Computed values

Formula, Space group, Functional, Remark, "E_mix (ref. K₄AgAuSb₂ and K₄AgAuBi₂, both C2/m) [meV atom⁻¹]"
K8Ag2Au2Bi3Sb, Cm, revPBE, doubtful: it includes the strain energy of another functional's geometry, 0.680
monoclinic K₄AgAuBiSb, Cm, PBEsol, doubtful: it includes the strain energy of another functional's geometry, 0.790